Computed values

TaNb2AsO10 [P-4] (keeping the TaNb2VO10 lattice) was studied in DFT (PBEsol), where its theoretical minimum direct band gap equals 3.023 eV.
Sr2ScNbO6 [I4/m] was studied in revPBE, where its theoretical minimum direct band gap equals 3.063 eV.
Within HSE06 hybrid DFT, ZrSi2O6 [C222] (external pressure of 12 GPa) is found to have a theoretical minimum direct band gap of 6.103 eV.
PbCaTi2O6 [I-42m] was studied in PBE0, where its theoretical minimum direct band gap equals 3.968 eV.
Within DFT (PBE), GeHfO4 [P21] is found to have a theoretical minimum direct band gap of 4.114 eV.
Within MS2, GeTiO3 [R-3] ((0001) in-plane biaxial strain of -3%) is found to have a theoretical minimum direct band gap of 1.847 eV.
Mg4TeO7 [F-43m] ((001) in-plane biaxial strain of -2.4%) was studied in HSE06@PBE, where its theoretical minimum direct band gap equals 2.483 eV.
ScInAlN3 [P3m1] (under uniaxial strain of -3% in the [1-100] direction) was studied in HSE06 hybrid DFT, where its theoretical minimum direct band gap equals 3.370 eV.